{"compound": "CuIrSr", "space_group": "No. 74", "method": "DFT (r2SCAN)", "real part of the dielectric constant at a wavelength of 633 nm": -1.8, "ε_2 at 633 nm": 21}
{"compound": "SeTe₂Y₃", "space_group": "No. 139", "method": "r2SCAN+rVV10", "density of states at the Fermi level with spin-orbit coupling [per eV per atom]": 0.51}
{"compound": "Ag₃BiSe₆Y₂", "space_group": "No. 12", "method": "DFT (r2SCAN)", "volume per atom [A^3/atom]": 24}
{"compound": "Li4RhOsO6", "space_group": "C2", "method": "DFT (r2SCAN)", "effective mass of electrons [mₑ]": 3.50}